{"compound": "hydroxylated m-HfO2(-111) (terminal OH 2.3 nm⁻², bridging OH 2.3 nm⁻²)", "system": "one impact of a neutral 25 eV Ar atom, along the normal, straight-in line passing 0.89 Å from O (z = −1.8 Å) and 1.97 Å from O (z = −1.3 Å), z from the top, slab at 0 K, when the projectile feels its largest force", "method": "PBEsol on r2SCAN geometries", "remark": "not checked against measurements; one trajectory, not a mean", "PE vs. resting slab + distant projectile [eV]": 12.38}
{"compound": "F- and NH-bearing β-Si3N4(0001) (6.0 and 6.0 per nm² respectively)", "system": "one impact of a neutral 50 eV Ar atom, normal incidence, aimed 0.1 Å from the highest Si atom, on a line passing 0.93 Å from an F 1.1 Å above the top and 0.10 Å from an Si 0.1 Å below the top, slab at 0 K, at the moment of greatest force on the projectile", "method": "r2SCAN", "remark": "not checked against measurements; one trajectory, not a mean", "PE vs. resting slab + distant projectile [eV]": 18.96}
{"compound": "p(2×2)-reconstructed Si(100) (initially bare, buckled dimers) after an uptake of 10.2 Cl atoms nm⁻²", "system": "one impact of a neutral 25 eV H atom, normal incidence, aim point 0.1 Å from the highest-lying Si, line–atom distances 1.85 Å (Cl, 1.0 Å above top) and 0.10 Å (Si, at top), 0 K slab, at the peak of the force on the projectile", "method": "r2SCAN", "remark": "not checked against measurements; the pseudopotentials make the closest collision's repulsion too low; one trajectory, not a mean", "PE vs. resting slab + distant projectile [eV]": 23.39}
{"compound": "a-SiO2 surface at a free OH coverage of 1.4 per nm²", "system": "one impact of a neutral 25 eV Cl atom, perpendicular impact, aimed 0.34 Å laterally from an O atom 0.6 Å beneath the top and 1.46 Å from a Si atom 1.2 Å beneath the top, 0 K slab, at the instant of greatest force on the projectile", "method": "r2SCAN+rVV10 on r2SCAN geometries", "remark": "not checked against measurements; one trajectory, not a mean; a learned potential made the glass", "PE vs. resting slab + distant projectile [eV]": 8.38}